Relaxed structures from a DFT study of these cases:
- C on O's site with added H near the interface of amorphous HfO2 on amorphous InGaZnO4
- C on O's site near the interface of amorphous HfO2 on amorphous InGaZnO4

They can include metastable forms and reference structures, such as a clean host or a free molecule. Learned potentials proposed many of the starting structures, and made any amorphous part.

A periodic cell (CGa20HHf40In20O159Zn20, charge +7), relaxed in r2SCAN:
261
Lattice="11 0 0 0 11 0 0 0 26.3517" pbc="T T T"
O 7.882 1.061 0.138
O 6.109 8.454 0.184
In 1.821 9.344 0.317
O 5.248 0.148 0.438
O 4.567 5.7 0.435
Ga 0.946 4.518 0.762
O 10.406 5.673 0.847
O 3.497 8.234 0.794
In 9.484 2.312 0.898
Zn 5.255 2.093 0.988
O 0.318 8.016 1.252
O 7.66 9.853 1.626
In 1.895 1.184 1.717
Zn 7.037 7.588 1.677
O 7.23 5.484 1.774
In 4.9 9.608 1.815
In 9.767 9.604 1.939
O 0.78 10.408 1.904
O 1.933 5.632 2.041
Zn 7.305 0.668 2.067
O 3.691 2.246 2.137
O 0.973 3.078 2.09
Ga 9.091 5.599 2.211
O 6.743 2.475 2.269
In 3.893 6.489 2.258
O 8.814 7.517 2.338
O 9.308 3.759 2.638
O 3.267 10.662 2.64
O 9.233 0.976 2.734
Ga 0.785 6.965 2.71
Zn 2.85 3.785 2.903
O 5.442 7.826 2.871
Zn 6.342 4.2 3.018
O 4.562 4.688 3.412
O 5.904 10.995 3.353
Ga 1.803 9.974 3.587
Zn 4.257 1.088 3.685
O 10.474 6.051 3.706
O 1.82 8.119 3.68
Zn 8.321 2.498 3.939
In 0.089 3.941 3.877
O 10.127 9.34 4.052
O 1.175 0.722 4.167
O 1.966 4.131 4.635
In 9.052 7.632 4.619
In 10.18 0.355 4.725
O 7.637 6.057 4.714
O 3.757 6.665 4.73
Ga 6.829 10.425 4.826
In 5.786 7.267 4.915
O 6.834 3.325 4.983
O 7.28 8.717 5.107
O 10.069 2.683 5.191
O 2.837 9.895 5.26
O 8.18 0.63 5.378
O 3.81 2.038 5.365
In 3.779 4.603 5.504
Ga 2.814 8.057 5.456
Zn 5.589 2.114 6.03
Ga 7.235 4.809 6.015
In 2.103 0.715 6.087
O 5.836 0.08 6.24
O 5.569 5.546 6.438
O 4.631 8.356 6.641
O 0.054 10.603 6.622
O 1.591 7.488 6.687
Zn 0.205 8.743 6.82
Ga 10.506 3.074 6.939
O 9.527 7.607 6.993
Ga 7.757 0.793 7.22
Ga 4.654 10.097 7.253
O 0.932 1.927 7.412
O 0.052 4.778 7.388
O 8.326 4.756 7.486
O 3.178 4.36 7.613
Zn 1.776 5.804 7.574
O 6.559 2.131 7.732
Zn 5.201 6.928 7.819
O 9.237 2.086 7.909
Ga 9.716 5.936 7.866
O 3.06 10.9 7.859
O 8.562 10.501 8.245
Zn 2.268 2.751 8.444
In 10.506 0.45 8.574
In 8.481 8.474 8.773
O 5.604 10.52 8.842
In 7.855 3.32 9.078
O 6.55 7.724 9.145
Zn 5.457 1.405 9.303
Ga 4.271 4.363 9.252
O 1.612 6.312 9.434
O 4.323 6.254 9.364
Ga 2.482 10.124 9.44
O 6.114 4.394 9.527
O 0.641 9.801 9.456
O 3.9 2.511 9.568
O 9.547 6.653 9.573
O 3.688 8.786 9.785
O 1.148 3.112 10.04
Ga 5.537 9.117 9.976
O 7.004 1.743 10.479
Ga 1.289 4.891 10.479
Ga 2.993 7.172 10.483
O 10.126 1.134 10.644
In 6.074 6.09 10.735
O 9.046 9.257 10.666
O 2.598 0.284 10.941
O 8.748 4.067 10.908
Ga 10.882 8.771 10.986
O 3.153 4.633 11.055
In 8.288 0.298 11.297
Ga 9.489 5.868 11.342
H 4.615 0.089 11.451
In 2.634 2.581 11.485
O 1.552 7.941 11.455
Zn 0.687 0.424 11.632
O 6.249 9.195 11.621
Zn 6.995 3.164 11.933
O 0.139 4.985 11.883
O 7.758 6.447 11.922
C 3.671 0.07 12.017
O 4.31 6.842 11.951
In 10.11 2.921 12.148
O 5.744 4.538 12.414
O 10.143 7.455 12.429
O 0.167 9.852 12.504
In 8.109 8.45 12.602
O 3.494 9.926 12.659
O 3.58 1.213 12.791
Ga 3.878 5.117 12.828
O 0.905 1.9 12.866
O 8.245 1.986 12.915
Zn 4.956 8.455 12.931
Ga 0.928 7.78 13.217
O 8.292 10.424 13.198
O 2.642 3.714 13.464
Zn 6.722 5.861 13.659
O 2.034 6.402 13.826
O 10.021 4.094 13.926
O 6.679 7.778 14.081
Zn 10.664 10.317 14.235
Hf 0.906 4.712 14.32
Zn 2.856 9.741 14.502
Hf 2.396 1.76 14.626
O 4.547 5.351 14.612
Hf 7.924 0.901 14.675
O 4.179 8.321 14.803
O 1.102 8.857 14.781
O 7.246 4.72 15.096
O 6.163 1.887 15.294
O 3.606 0.275 15.356
O 9.499 0 15.527
O 1.056 0.317 15.602
O 0.955 2.887 15.565
Hf 5.445 3.731 15.6
O 10.599 5.864 15.586
O 6.643 10.4 15.595
O 8.985 2.412 15.741
Hf 3.42 6.695 15.731
Hf 9.095 4.409 15.786
O 3.575 2.852 15.951
Hf 6.059 8.468 15.96
O 2.027 5.224 16.093
Hf 5.192 0.401 16.585
Hf 10.569 1.465 16.691
O 5.104 6.791 16.903
Hf 0.976 9.579 16.881
O 7.597 7.767 16.954
O 2.251 7.787 17.113
O 10.578 8.103 17.272
Hf 2.061 3.502 17.429
O 5.735 4.126 17.447
Hf 0.538 6.28 17.368
O 4.918 9.519 17.441
O 10.959 4.159 17.485
O 8.427 4.843 17.683
O 10.508 10.617 17.883
Hf 6.821 6.008 18.11
O 2.339 10.338 18.131
O 1.113 1.844 18.183
O 5.773 1.265 18.253
O 9.421 2.002 18.327
Hf 8.882 8.752 18.283
O 3.42 2.579 18.614
O 2.122 5.282 18.59
O 7.935 10.468 18.81
Hf 3.425 8.681 18.941
Hf 9.88 3.854 19.213
O 10.593 6.088 19.244
Hf 5.245 3.238 19.284
O 7.995 7.225 19.316
Hf 2.57 0.946 19.61
Hf 9.679 0.51 19.657
O 5.758 5.379 19.658
O 1.643 7.968 19.731
Hf 6.505 0.492 20.091
O 9.902 8.858 20.064
O 6.956 2.562 20.256
O 8.567 4.816 20.363
Hf 1.402 5.882 20.375
O 3.353 10.111 20.38
O 0.575 0.179 20.515
O 4.66 1.41 20.515
O 4.344 7.71 20.479
O 0.492 4.092 20.639
O 9.759 2.328 20.765
O 4.203 3.929 20.866
Hf 9.258 6.683 20.883
Hf 0.63 9.169 21.139
O 8.278 0.318 21.161
O 2.277 2.032 21.348
Hf 4.719 5.838 21.533
O 6.116 10.002 21.513
Hf 7.696 3.671 21.836
O 0.163 7.05 21.768
Hf 0.412 2.374 21.905
O 2.607 6.056 21.968
O 8.045 7.855 21.963
Hf 4.248 9.284 22.175
Hf 4.14 2.431 22.333
O 6.539 5.291 22.253
O 2.149 8.789 22.503
Hf 8.01 9.806 22.501
O 10.162 9.602 22.671
O 4.05 0.256 22.837
O 8.952 5.482 22.773
O 6.218 2.534 22.915
O 5.109 7.467 23.039
O 4.177 4.389 23.218
O 8.771 2.926 23.401
O 0.599 0.927 23.482
O 0.464 3.528 23.543
Hf 1.62 7.059 23.457
Hf 7.316 6.745 23.557
O 8.564 0.099 24.147
O 7.256 8.782 24.176
O 3.295 2.209 24.325
Hf 9.728 4.525 24.451
Hf 10.486 10.518 24.489
O 6.151 0.364 24.581
Hf 7.29 2.096 24.626
O 0.17 6.125 24.59
O 3.981 9.299 24.556
Hf 4.132 0.28 24.848
O 3.016 6.409 24.75
O 5.954 5.907 24.875
Hf 1.22 2.198 25.001
O 0.696 8.723 24.956
Hf 4.023 4.386 25.157
O 8.624 6.398 25.179
Hf 4.645 7.488 25.31
O 5.619 3.12 25.721
O 8.253 3.678 25.749
Hf 7.324 10.063 25.801
Hf 10.258 7.351 25.916
O 10.834 0.94 26.006
O 10.805 3.444 25.988
O 9.36 9.299 26.022
O 2.392 0.41 26.071
O 2.295 3.797 26.052
Zn 6.772 4.878 26.342

A periodic cell (CGa20HHf40In20O159Zn20, charge +7), relaxed in r2SCAN:
261
Lattice="11 0 0 0 11 0 0 0 26.3517" pbc="T T T"
Zn 6.781 4.881 0.004
O 7.88 1.056 0.136
O 6.114 8.45 0.193
In 1.831 9.343 0.314
O 5.252 0.143 0.438
O 4.562 5.702 0.45
Ga 0.955 4.521 0.768
O 3.502 8.231 0.809
In 9.479 2.32 0.9
O 10.409 5.673 0.854
Zn 5.26 2.087 0.99
O 0.33 8.014 1.248
O 7.66 9.859 1.629
In 1.899 1.185 1.737
Zn 7.047 7.594 1.692
O 7.232 5.488 1.791
In 4.913 9.608 1.823
In 9.773 9.611 1.931
O 0.793 10.402 1.899
Zn 7.316 0.675 2.071
O 3.702 2.247 2.141
O 0.995 3.088 2.097
O 1.936 5.636 2.051
Ga 9.095 5.614 2.229
O 6.755 2.482 2.256
In 3.9 6.49 2.281
O 8.827 7.527 2.335
O 9.319 3.772 2.641
O 3.282 10.664 2.63
O 9.249 0.993 2.718
Ga 0.79 6.972 2.711
Zn 2.867 3.778 2.921
O 5.455 7.832 2.884
Zn 6.342 4.194 3.028
O 5.923 0.004 3.357
O 4.565 4.692 3.423
Ga 1.821 9.968 3.582
Zn 4.275 1.088 3.687
O 10.479 6.066 3.714
O 1.8 8.117 3.711
Zn 8.354 2.509 3.946
In 0.106 3.967 3.869
O 10.12 9.374 4.029
O 1.207 0.74 4.134
O 1.979 4.131 4.646
In 10.218 0.37 4.716
O 7.663 6.102 4.734
O 3.762 6.684 4.736
In 9.093 7.668 4.658
Ga 6.857 10.451 4.835
In 5.803 7.296 4.931
O 6.865 3.35 4.971
O 7.305 8.747 5.13
O 10.108 2.712 5.192
O 2.868 9.904 5.226
O 8.209 0.677 5.347
O 3.835 2.066 5.357
In 3.77 4.634 5.529
Ga 2.82 8.074 5.482
Zn 5.611 2.142 6.027
Ga 7.265 4.832 6.01
In 2.137 0.736 6.059
O 5.854 0.114 6.235
O 5.579 5.531 6.421
O 4.647 8.354 6.635
O 0.113 10.65 6.601
O 1.67 7.546 6.802
Ga 10.574 3.143 6.928
O 9.593 7.651 6.997
Zn 0.3 8.813 7.073
Ga 7.849 0.887 7.191
Ga 4.688 10.103 7.226
O 0.992 1.984 7.387
O 0.108 4.842 7.41
O 8.364 4.796 7.476
O 6.612 2.18 7.713
O 3.216 4.454 7.673
Zn 1.821 5.881 7.716
Zn 5.171 6.873 7.804
O 3.082 10.868 7.784
O 9.286 2.156 7.875
Ga 9.747 5.976 7.878
O 8.622 10.571 8.2
Zn 2.325 2.801 8.425
In 10.57 0.521 8.533
In 8.474 8.537 8.674
O 6.579 7.732 8.943
O 5.629 10.505 8.854
In 7.9 3.369 9.076
Zn 5.546 1.398 9.271
Ga 4.35 4.395 9.318
O 0.557 9.647 9.285
Ga 2.421 10.153 9.362
O 3.999 2.514 9.468
O 4.352 6.314 9.451
O 6.195 4.487 9.584
O 1.628 6.358 9.617
O 9.582 6.68 9.584
O 3.632 8.828 9.797
Ga 5.497 9.025 9.859
O 1.164 3.148 10.025
O 10.178 1.233 10.547
O 7.07 1.764 10.468
O 2.367 0.445 10.624
Ga 1.404 4.856 10.579
Ga 2.966 7.27 10.589
O 8.93 9.237 10.615
In 6.126 6.234 10.768
O 8.857 4.061 10.9
Ga 10.814 8.821 10.978
O 3.259 4.458 11.06
In 8.439 0.328 11.281
In 2.706 2.399 11.342
Ga 9.555 5.855 11.319
Zn 0.722 0.387 11.535
O 6.128 8.5 11.466
O 1.571 8.241 11.577
H 5.257 0.228 11.82
Zn 7.101 3.184 11.909
O 0.225 5.013 11.966
O 7.857 6.381 11.984
In 10.219 2.906 12.129
O 4.112 6.725 12.052
O 5.822 4.531 12.441
O 10.177 7.499 12.393
O 10.613 10.129 12.352
C 4.381 0.19 12.483
In 8.08 8.447 12.561
Ga 3.954 4.966 12.828
O 3.942 10.076 12.82
O 3.903 1.309 12.868
O 1.053 1.793 12.869
O 8.374 1.96 12.892
Zn 4.978 8.189 13.021
O 7.744 10.439 13.048
Ga 0.904 7.701 13.232
O 2.641 3.682 13.483
Zn 6.847 5.802 13.667
O 10.048 4.029 13.939
O 1.983 6.408 13.923
O 6.699 7.722 14.117
Zn 10.84 10.447 14.175
Hf 0.913 4.69 14.327
Hf 7.887 0.851 14.611
Hf 2.393 1.784 14.642
O 4.541 5.287 14.641
O 1.108 8.942 14.644
Zn 2.901 9.698 14.558
O 4.17 8.267 14.834
O 7.259 4.683 15.138
O 3.607 0.27 15.343
O 6.148 1.844 15.269
O 9.492 10.979 15.387
O 1.057 0.304 15.628
O 0.946 2.852 15.581
Hf 5.46 3.697 15.624
O 10.588 5.838 15.589
O 6.648 10.36 15.645
O 8.953 2.374 15.756
Hf 9.111 4.362 15.811
Hf 3.417 6.618 15.758
O 3.578 2.834 15.985
Hf 6.055 8.431 15.991
O 2.019 5.171 16.119
Hf 5.193 0.374 16.599
Hf 10.524 1.428 16.685
O 5.093 6.76 16.94
Hf 0.947 9.557 16.878
O 7.587 7.725 16.975
O 2.206 7.764 17.06
O 10.557 8.079 17.261
Hf 0.522 6.255 17.375
O 4.884 9.493 17.443
Hf 2.042 3.468 17.454
O 5.74 4.094 17.472
O 10.938 4.132 17.489
O 8.426 4.807 17.702
O 10.453 10.591 17.84
Hf 6.819 5.97 18.135
O 2.292 10.298 18.137
O 1.085 1.811 18.19
O 5.76 1.242 18.261
O 9.403 1.971 18.334
Hf 8.865 8.727 18.294
O 3.4 2.551 18.635
O 2.107 5.262 18.599
O 7.914 10.439 18.82
Hf 3.413 8.657 18.952
Hf 9.866 3.824 19.222
Hf 5.228 3.216 19.306
O 10.581 6.071 19.25
O 7.987 7.2 19.335
Hf 2.548 0.921 19.622
Hf 9.67 0.479 19.666
O 5.751 5.351 19.681
O 1.633 7.944 19.724
Hf 6.494 0.476 20.104
O 9.895 8.859 20.059
O 6.948 2.547 20.264
O 8.559 4.79 20.373
Hf 1.391 5.865 20.385
O 3.365 10.096 20.368
O 0.573 0.143 20.499
O 4.657 1.4 20.531
O 4.33 7.687 20.484
O 0.478 4.078 20.648
O 9.764 2.294 20.766
O 4.177 3.915 20.878
Hf 9.248 6.655 20.899
Hf 0.616 9.146 21.148
O 8.271 0.302 21.165
O 2.262 2.007 21.354
O 6.11 9.987 21.524
Hf 4.705 5.821 21.551
Hf 7.676 3.661 21.849
O 0.153 7.04 21.771
Hf 0.404 2.367 21.919
O 2.593 6.044 21.979
O 8.047 7.843 21.974
Hf 4.243 9.269 22.186
Hf 4.129 2.419 22.346
O 6.53 5.283 22.266
O 2.147 8.777 22.499
Hf 8.004 9.793 22.511
O 10.159 9.593 22.671
O 4.038 0.238 22.845
O 8.944 5.471 22.78
O 6.205 2.523 22.92
O 5.102 7.46 23.046
O 4.171 4.381 23.229
O 8.76 2.919 23.407
O 0.597 0.92 23.486
Hf 1.618 7.052 23.471
O 0.457 3.523 23.552
Hf 7.308 6.738 23.569
O 8.562 0.086 24.149
O 7.249 8.773 24.183
O 3.291 2.196 24.329
Hf 9.726 4.518 24.46
Hf 10.483 10.512 24.495
O 6.148 0.355 24.578
Hf 7.281 2.09 24.635
O 0.164 6.12 24.594
O 3.968 9.289 24.573
O 3.013 6.406 24.761
Hf 4.128 0.272 24.855
O 5.949 5.901 24.889
Hf 1.219 2.189 25.013
O 0.697 8.716 24.957
Hf 4.027 4.386 25.168
O 8.62 6.39 25.186
Hf 4.641 7.482 25.334
O 5.621 3.115 25.723
O 8.253 3.671 25.759
Hf 7.319 10.061 25.805
Hf 10.256 7.347 25.925
O 10.826 0.934 26.005
O 10.809 3.442 25.998
O 9.359 9.294 26.025
O 2.389 0.416 26.078
O 2.296 3.795 26.052

A periodic cell (CGa20HHf40In20O159Zn20, charge +7), relaxed in HSE06:
261
Lattice="11 0 0 0 11 0 0 0 26.3517" pbc="T T T"
O 7.84 1.01 0.056
O 6.004 8.43 0.08
In 1.65 9.34 0.255
O 4.349 5.691 0.435
O 5.12 0.12 0.483
Ga 0.826 4.354 0.735
O 3.369 8.292 0.654
O 10.307 5.592 0.814
In 9.432 2.163 0.888
Zn 5.16 2.041 1.023
O 0.148 7.962 1.179
Zn 6.95 7.535 1.539
O 7.626 9.763 1.52
O 7.122 5.455 1.726
In 4.769 9.608 1.795
In 1.853 1.062 1.924
In 9.663 9.536 1.901
O 0.713 10.294 1.897
O 1.776 5.433 1.984
Zn 7.2 0.574 2.066
O 0.829 2.912 2.051
In 3.567 6.622 2.102
Ga 8.966 5.526 2.162
O 3.619 2.188 2.254
O 6.577 2.438 2.352
O 8.698 7.445 2.395
O 9.21 3.696 2.596
Ga 0.634 6.828 2.563
O 9.185 0.915 2.674
O 5.264 7.782 2.687
O 3.178 10.491 2.832
Zn 2.836 3.808 2.885
Zn 6.09 4.216 2.884
O 2.007 7.815 3.262
O 5.813 10.872 3.448
O 4.431 4.963 3.503
O 10.399 5.955 3.647
Ga 1.64 9.647 3.569
Zn 4.206 0.983 3.734
Zn 8.112 2.492 3.769
In 0.036 3.886 3.769
O 10.279 9.297 3.977
O 1.182 0.65 4.093
In 5.819 7.261 4.548
In 9.059 7.604 4.548
In 10.16 0.404 4.552
O 1.913 4.061 4.624
O 7.474 6.046 4.761
Ga 6.794 10.425 4.899
O 6.77 3.271 5.016
O 7.235 8.694 5.042
O 10.14 2.715 5.192
O 8.171 0.668 5.273
O 3.951 6.851 5.314
O 2.163 9.549 5.429
O 3.738 1.759 5.481
In 3.576 4.823 5.502
In 1.989 0.669 6.045
Zn 5.497 2.161 6.026
Ga 7.193 4.741 6.002
Ga 3.074 8.167 6.192
O 5.967 0.153 6.423
O 9.903 7.539 6.478
O 10.973 10.766 6.476
Zn 0.352 8.839 6.592
Ga 10.642 3.197 6.873
O 5.564 5.126 6.865
O 4.703 8.664 6.966
Ga 7.802 1.042 7.067
O 8.419 4.882 7.364
O 1.806 7.686 7.407
O 1.014 2.026 7.507
Zn 5.66 7.093 7.525
O 3.109 4.625 7.575
O 0.079 4.859 7.582
Ga 9.716 6.177 7.643
Ga 4.769 10.364 7.572
O 6.581 2.31 7.72
O 9.312 2.216 7.804
O 3.034 10.931 7.922
Zn 1.688 5.912 8.074
O 8.455 10.718 8.161
Zn 2.422 2.967 8.312
In 10.439 0.443 8.36
Ga 4.829 4.565 8.577
O 7.278 7.362 8.552
In 7.953 3.488 8.912
O 0.507 9.658 8.953
O 4.679 6.411 9.122
In 7.421 9.29 9.149
O 4.191 2.853 9.221
O 5.662 10.527 9.177
Ga 2.259 10.001 9.306
Zn 5.717 1.504 9.435
O 10.13 6.837 9.42
O 6.339 4.513 9.801
Ga 10.555 8.547 10.043
O 2.084 6.224 10.136
O 3.529 9.018 10.149
Zn 10.781 2.795 10.238
O 1.605 3.264 10.232
O 10.331 1.002 10.415
O 7.395 1.942 10.369
O 9.373 4.032 10.368
In 6.515 6.536 10.387
Ga 3.6 7.215 10.353
O 9.051 9.412 10.657
O 2.123 0.324 10.771
Ga 9.742 5.721 10.912
O 6.399 8.73 10.976
In 3.377 2.254 11.104
H 1.202 7.291 11.067
Ga 4.962 10.044 11.092
Ga 1.748 4.811 11.244
O 4.928 0.944 11.293
In 8.573 0.532 11.359
O 0.788 8.131 11.36
O 8.241 6.497 11.589
Zn 6.839 3.086 11.795
O 4.677 6.729 11.816
C 1.718 0.295 12.002
O 0.183 5.359 12.018
O 3.194 4.1 12.177
In 8.191 8.501 12.437
O 0.992 10.435 12.509
O 2.121 1.326 12.693
Ga 4.503 5.203 12.815
O 4.337 9.557 12.762
O 8.175 1.961 12.943
O 6.144 4.413 12.896
O 7.626 10.497 12.952
Ga 0.912 8.589 13.236
Zn 5.339 8.081 13.4
O 10.082 8.508 13.544
In 9.715 3.02 13.561
O 1.745 6.862 13.591
Zn 7.478 5.75 13.704
O 0.697 3.482 13.9
O 9.315 4.993 13.886
O 7.063 7.6 13.865
Hf 0.35 5.514 14.224
Zn 3.698 10 14.461
Hf 7.003 0.668 14.562
O 4.278 5.633 14.593
Hf 2.071 2.091 14.771
O 1.891 8.964 14.848
Zn 9.679 9.832 14.771
O 5.92 2.271 14.931
Hf 2.932 7.132 15.333
O 3.219 0.57 15.364
O 4.582 8.325 15.357
O 0.189 10.893 15.382
O 8.566 0.135 15.627
O 9.188 2.789 15.565
Hf 5.29 4.034 15.563
O 7.053 5.03 15.551
O 3.241 3.283 15.733
O 10.27 6.157 15.845
O 5.763 10.619 15.76
O 1.683 5.572 15.864
Hf 8.927 4.681 16.195
O 0.893 2.142 16.307
Hf 10.048 1.24 16.608
Hf 1.055 9.703 16.797
Hf 6.032 8.834 16.92
O 7.561 7.57 16.958
Hf 4.308 0.58 17.148
O 2.269 7.853 17.163
O 10.636 8.27 17.213
O 5.361 4.28 17.497
O 10.838 4.272 17.471
Hf 0.555 6.415 17.506
Hf 1.819 3.438 17.651
O 2.438 10.681 17.904
O 10.58 10.734 17.889
O 8.22 4.639 17.995
O 5.072 7.387 17.957
O 5.845 1.405 18.078
O 3.399 2.187 18.244
O 9.271 1.899 18.336
Hf 6.622 5.961 18.306
O 7.432 9.871 18.313
O 4.837 9.95 18.29
Hf 8.865 8.476 18.357
O 2.03 5.245 18.613
O 0.965 2.325 19.037
Hf 3.459 8.417 19.076
Hf 5.18 3.127 19.266
Hf 9.891 3.69 19.275
O 10.477 6.128 19.26
O 7.966 7.059 19.437
O 1.534 7.82 19.643
Hf 9.802 0.403 19.719
Hf 6.299 0.219 19.81
Hf 2.461 0.894 19.824
O 5.742 5.182 19.85
O 9.918 9.154 19.93
O 6.772 2.381 20.271
O 4.482 1.21 20.356
O 8.581 4.589 20.477
Hf 1.31 5.839 20.46
O 2.945 9.908 20.451
O 0.597 0.142 20.619
O 4.173 7.523 20.642
O 8.106 0.022 20.731
O 9.719 2.151 20.814
O 4.068 3.745 20.832
O 0.269 4.187 20.844
Hf 9.197 6.432 21.037
Hf 0.681 9.109 21.126
O 5.959 9.879 21.399
O 2.231 2.011 21.502
Hf 4.611 5.64 21.676
O 0.086 7.044 21.742
Hf 7.522 3.505 21.829
O 8.009 7.756 21.94
Hf 0.353 2.353 21.977
O 2.481 5.924 22.035
O 6.477 5.172 22.325
Hf 4.138 9.197 22.277
Hf 4.097 2.304 22.402
Hf 7.905 9.714 22.383
O 10.087 9.577 22.54
O 2.067 8.673 22.558
O 3.991 0.183 22.835
O 6.12 2.405 22.919
O 8.881 5.462 22.854
O 5.04 7.367 23.074
O 4.104 4.265 23.241
O 8.666 2.857 23.365
O 0.533 0.864 23.471
Hf 1.505 6.972 23.524
O 0.38 3.446 23.617
Hf 7.205 6.694 23.593
O 8.463 0.047 23.98
O 7.187 8.749 24.074
O 3.237 2.083 24.339
Hf 10.347 10.439 24.398
Hf 9.644 4.4 24.463
O 3.918 9.237 24.473
O 6.069 0.296 24.59
O 0.042 6.031 24.577
Hf 7.218 2.003 24.653
O 2.915 6.329 24.73
Hf 4.08 0.205 24.891
O 5.854 5.848 24.908
O 0.597 8.624 24.893
Hf 1.167 2.036 25.058
Hf 3.939 4.343 25.212
O 8.479 6.339 25.223
Hf 4.549 7.425 25.312
O 8.192 3.587 25.722
O 5.524 3.077 25.752
Hf 7.255 10.006 25.763
O 10.754 0.764 25.946
Hf 10.131 7.282 25.866
O 9.268 9.224 25.88
O 10.707 3.286 25.993
O 2.209 3.687 26.033
O 2.334 0.373 26.14
Zn 6.763 4.805 26.29
